DFT results

We ran HSE on TiSnPtSe6 in P312 (remark: doubtful: it includes the strain energy of another functional's geometry) and found that its enthalpy of formation is -0.7 eV per atom.

When PtHfGe in P6̄2m, hexagonal is calculated with PET-OMat-S (machine-learned potential), the enthalpy of formation is -0.8 eV per atom.

When Hf3TiV2Ta4C10 in Pm is calculated with MACE-MPA-0 (machine-learned potential), the enthalpy of formation is -0.7 eV per atom.

We ran SevenNet-0 (machine-learned potential) on ordered Hf₀.₅Zr₀.₅Ag in P4mm, tetragonal and found that its enthalpy of formation is -0.1 eV per atom.

We ran r2SCAN+D3(BJ)+SOC on Al₅Zn₂Ba in Immm, orthorhombic (remark: doubtful: it includes the strain energy of another functional's geometry) and found that its enthalpy of formation is -0.2 eV per atom.

We ran SCAN+rVV10 on Sn₂Nb in I4/mcm, tetragonal (remark: doubtful: it includes the strain energy of another functional's geometry) and found that its enthalpy of formation is -0.1 eV per atom.

When Cd₃ZnAs₄O₁₄ in P1, triclinic is calculated with MACE-MPA-0 (machine-learned potential), the enthalpy of formation is -1.4 eV per atom.

When ordered WSe₁.₂₅Te₀.₇₅ in Cm, monoclinic is calculated with SCAN (remark: doubtful: it includes the strain energy of another functional's geometry), the enthalpy of formation is -0.3 eV per atom.

We ran GGA-PBEsol on thallium fluoride in Pmmn, orthorhombic (remark: doubtful: it relaxed to a cell whose proportions differ from the given one's by over 8%) and found that its enthalpy of formation is -1.7 eV per atom. Experimentally, TlF (Pbcm) has a formation enthalpy of -325 kJ/mol (298 K).

We ran GGA-PBEsol on Ga₂PdHf₆ in P6̄2m, hexagonal and found that its enthalpy of formation is -0.4 eV per atom.

When Sn₂GeSe₄ in C2/m, monoclinic is calculated with optPBE-vdW, the enthalpy of formation is -0.3 eV per atom.

When Cd2ZnS3 in Pmn21 is calculated with GGA-PBEsol, the enthalpy of formation is -0.7 eV per atom.

When AlFe₂Hf in P4/mmm, tetragonal is calculated with DFT-LDA (remark: doubtful: it includes the strain energy of another functional's geometry), the enthalpy of formation is -0.4 eV per atom.

When CuRbCs₄Sb₂ in R3̄m, rhombohedral is calculated with TPSS (remark: doubtful: it includes the strain energy of another functional's geometry), the enthalpy of formation is -0.3 eV per atom.

When Fe₈Si in I4/mmm, tetragonal is calculated with HSE (remark: doubtful: it includes the strain energy of another functional's geometry), the enthalpy of formation is 0.4 eV per atom.

We ran PET-MAD-S 1.6 (machine-learned potential) on Al₈GaInAs₄Sb₆ in Pm, monoclinic and found that its enthalpy of formation is -0.3 eV per atom.

When RhNiCu2 in R-3m is calculated with MS-B86bl (remark: doubtful: it includes the strain energy of another functional's geometry), the enthalpy of formation is 0.1 eV per atom.

We ran optPBE-vdW on W₂LuYN₆ in C2/c, monoclinic (remark: doubtful: it includes the strain energy of another functional's geometry) and found that its enthalpy of formation is -1.1 eV per atom.

We ran HSE on CoFe₄ in Fmmm, orthorhombic (remark: doubtful: it includes the strain energy of another functional's geometry) and found that its enthalpy of formation is -0.1 eV per atom.

When ordered InP₀.₆Sb₀.₄ in Imm2, orthorhombic is calculated with r²SCAN, the enthalpy of formation is -0.3 eV per atom.

When CaCu2Si in R-3m is calculated with r²SCAN, the enthalpy of formation is -0.3 eV per atom.

When silver aluminate in I4̄2d, tetragonal is calculated with r²SCAN, the enthalpy of formation is -2.1 eV per atom.

We ran r²SCAN on Ga5P2Sb3 in Imm2 and found that its enthalpy of formation is -0.3 eV per atom.

We ran MACE-MPA-0 (machine-learned potential) on V₅Se₂S₂ in C2/m, monoclinic and found that its enthalpy of formation is -0.8 eV per atom.